Computed values

Pd2AgAuZn [Cmcm]
functional: SG4
cell volume per atom: 15.1 Å³/atom

TiRe₃Pd₁₀Cu₂ [Pmmm]
functional: DFT (PBEsol)
cell volume per atom: 14.2 Å³/atom